DFT results

Fr2RbK3H6 in Cm, No. 8 by r²SCAN+D3(BJ)-ATM+SOC => E_f -0.3 eV per atom
Ba3La in Fm-3m, No. 225 by PET-OMat-S (machine-learned potential) => min. optical phonon freq. at Γ (imag. as negative) 53.17 1/cm
Tl3PS3 in R3m by r²SCAN => effective mass of electrons 0.55 m_0
Cs3LiMoWO8 in P3m1 by mTASK => calculated energy band gap 5.7 eV
Be2CuInS4 in I-42m, No. 121 by evGW0@PBEsol => calculated energy band gap 2.8 eV
Zr2InN in R3m by vdW-DF2 => E_f -1.0 eV per atom
IrAlCu2 in P4mm, No. 99 by HSE => volume 13 Å3/atom
ZrTiSe6 in Pm, No. 6 by r²SCAN-L (remark: doubtful: it includes the strain energy of another functional's geometry) => mixing energy relative to ZrSe3 and TiSe3 in the P21/m structure 10.98 meV atom⁻¹
FeIr3 in P4/mmm, No. 123, +2.4% biaxial strain in the (110) plane by AM05 => density of states within about 0.4 eV of the Fermi energy 1.130 states/eV per atom, maximum local spin moment 2.495 Bohr magnetons
Co3PtGeSi3 in R3, No. 146 by r²SCAN+rVV10 => volume 12 Å3/atom
LuTaO4 in I-4m2, No. 119 by r²SCAN => direction-averaged hole mass m_h (harmonic mean) 2.576 m_0
TeSe3O12 in P2, No. 3, +1.5% shear strain between [001] and [010] by RS-DDH+SOC => calculated min. direct gap 3.370 eV
NbVW in P3m1, No. 156 by r²SCAN => resistivity–mean free path product in the basal plane 5.898 10⁻¹⁶ Ω m², out-of-plane (c-axis) ρλ product 5.930 10⁻¹⁶ Ω m²
Ta2HfNbC2 in P-1, No. 2 by vdW-DF2 => volume 15 Å3/atom
Cd4ZnS2Se3 in Imm2, No. 44 by r²SCAN+SOC => E_f -0.8 eV per atom
Ag4IrCu in I422, on the lattice of Mg4IrCu by HSE => calculated energy band gap 0.0 eV
AgCuSn4 in P4/mmm, No. 123 by MACE-MPA-0 (machine-learned potential) (remark: without LO-TO splitting) => highest phonon wavenumber at q = 0 (without LO–TO splitting) 125 1/cm
WZnAl2 in I-4m2, No. 119, +2% biaxial strain in the (001) plane by PET-OMat-S (machine-learned potential) (remark: without LO-TO splitting) => highest phonon wavenumber at q = 0 (without LO–TO splitting) 315 1/cm
Ti2AgAl3 in P2/m, No. 10 by r²SCAN => unit-cell edge length a 3.954 angstrom, b 3.921 angstrom, lattice constant c 6.514 angstrom, mass density 4.910 g/cm^3, mean nearest-neighbour (NN) spacing 2.784 angstrom, average bond length from Ag to its 12 closest atoms 2.841 angstrom
CaNi3Al2 in P6/mmm, No. 191 by r²SCAN => E_f -0.5 eV per atom
TaNb2C2 in Immm by HSE => E_f -0.7 eV per atom
TaWV2S8 in P3m1, No. 156 by r²SCAN+D3(BJ) => min. optical phonon freq. at Γ (imag. as negative) 18.02 1/cm
Ga5As4Sb in R3m, No. 160, at 6 GPa by r²SCAN => unit-cell edge length a 3.973 angstrom, lattice constant c 48.73 angstrom, mass density 5.760 g/cm^3, mean nearest-neighbour (NN) spacing 2.410 angstrom, shortest Ga–neighbor distance in the first coordination shell 2.384 angstrom, longest Ga bond length in the first coordination shell 2.573 angstrom
CdInAsS in R3m, No. 160, +1.5% uniaxial strain along [0001], other dimensions held by B3PW91 => calculated energy band gap 1.0 eV